{"formula": "Ir", "sg": "No. 225", "case": "(111) cleavage through a layer of substitutional Rh on Ir sites, 3.91 Rh atoms/nm² (1 per 4 primitive surface cells), charge-neutral supercell, cleaved between atomic layers 2.22 Å apart", "xc": "RPBE on rescaled r²SCAN geometries", "remark": "not checked against measurements", "relaxed work of separation (both faces together) [J/m²]": 4.13}
{"formula": "Bi2Se3", "sg": "No. 166", "case": "cleavage along the (0001) plane, tetradymite structure, cleaved between atomic planes 2.80 Å apart, Se-terminated on both sides", "xc": "optB88-vdW on rescaled r²SCAN+rVV10 geometries", "remark": "not checked against measurements", "relaxed work of separation (both faces together, in the 1×1 cell) [J/m²]": 0.319, "rigid work of separation (both faces together, unrelaxed) [J/m²]": 0.319, "peak traction (in rigid separation, estimated at r2SCAN+rVV10's peak opening) [GPa]": 1.33}
{"formula": "Mo", "sg": "No. 229", "case": "(100) cleavage through a layer of substitutional Re on Mo sites, 2.52 Re atoms/nm² (1 per 4 primitive surface cells), charge-neutral supercell, cleaved between atomic layers 1.58 Å apart", "xc": "r²SCAN+rVV10 on r²SCAN geometries", "remark": "not checked against measurements; r2SCAN probably overstates the clean faces' magnetism", "relaxed work of separation (both faces together) [J/m²]": 7.54}
{"formula": "Ru", "sg": "P63/mmc", "case": "cleavage through a sheet of Al on Ru sites in the (0001) plane, 15.79 Al per nm² or 1 per primitive cell of the plane, neutral cell, cut between atomic planes 2.13 Å apart", "xc": "PBEsol on rescaled r²SCAN geometries", "remark": "not checked against measurements", "relaxed work of separation (both faces together) [J/m²]": 5.20}
{"formula": "Ti2N", "sg": "No. 136", "case": "cleavage along the (101) plane, anti-rutile-type structure, cut between atomic planes 1.05 Å apart, with Ti outermost on both sides", "xc": "RPBE on rescaled r²SCAN geometries", "remark": "not checked against measurements", "relaxed work of separation (both faces together, in the 1×1 cell) [J/m²]": 4.44, "rigid work of separation (both faces together, unrelaxed) [J/m²]": 4.85, "peak traction (in rigid separation, estimated at r2SCAN's peak opening) [GPa]": 33.2}
{"formula": "AlTi", "sg": "No. 123", "case": "cleavage along the (110) plane, L1_0 structure, cleaved between layers 1.41 Å apart into Al- and Ti-terminated surfaces", "xc": "PBEsol on rescaled r²SCAN geometries", "remark": "not checked against measurements; may be of another magnetic state", "relaxed work of separation (both faces together, in the 1×1 cell) [J/m²]": 4.40, "rigid work of separation (both faces together, unrelaxed) [J/m²]": 4.49, "peak traction (in rigid separation, estimated at r2SCAN's peak opening) [GPa]": 23.3}
{"formula": "Cu", "sg": "No. 225", "case": "(100) cleavage through a layer of substitutional Zr on Cu sites, 3.92 Zr atoms/nm² (1 per 4 primitive surface cells), charge-neutral supercell, cleaved between atomic layers 1.79 Å apart", "xc": "RPBE on rescaled r²SCAN geometries", "remark": "not checked against measurements", "relaxed work of separation (both faces together) [J/m²]": 2.44}
{"formula": "ZrO2", "sg": "No. 137", "case": "cleavage along the (100) plane, tetragonal structure, cut between atomic planes 1.80 Å apart, mixed Zr–O termination on both sides", "xc": "DFT (r2SCAN)", "remark": "not checked against measurements; may depend on the slab's thickness", "relaxed work of separation (both faces together, in the 1×1 cell) [J/m²]": 2.85}
{"formula": "MgO", "sg": "Fm-3m", "case": "cleavage on the (111) plane, with a stepped cut in a cell of 5.93 × 5.93 Å at 60°", "xc": "r²SCAN+rVV10 on r²SCAN geometries", "remark": "not checked against measurements; may depend on the slab's thickness", "relaxed work of separation (both faces together, for the lowest structure found in r2SCAN) [J/m²]": 5.59}
{"formula": "CuAu", "sg": "P4/mmm", "case": "cleavage on the (110) plane, L10 structure, with a stepped cut in a cell of 2.84 × 7.18 Å", "xc": "DFT (r2SCAN)", "remark": "not checked against measurements", "relaxed work of separation (both faces together, for the lowest structure found in r2SCAN) [J/m²]": 2.53}
{"formula": "HfO2", "sg": "Pca21", "case": "cleavage on the (100) plane, polar orthorhombic structure, axes b < c < a, cut between atomic planes 0.17 Å apart, with O outermost on both sides, reconstructed in a cell of 7.13 × 7.13 Å", "xc": "HSE06 on r²SCAN geometries", "remark": "not checked against measurements; may depend on the slab's thickness; not fully relaxed", "relaxed work of separation (both faces together, for the lowest structure found in r2SCAN) [J/m²]": 3.03}
{"formula": "PtFe", "sg": "No. 123", "case": "cleavage along the (001) plane, L1_0 structure, cleaved between layers 1.86 Å apart into Fe- and Pt-terminated surfaces", "xc": "DFT (PBEsol)", "remark": "not checked against measurements", "relaxed work of separation (both faces together, in the 1×1 cell) [J/m²]": 5.15, "rigid work of separation (both faces together, unrelaxed) [J/m²]": 5.25, "peak traction (in rigid separation) [GPa]": 35.1, "opening at the peak traction [Å]": 0.6, "rigid work of separation per broken bond [eV]": 0.59}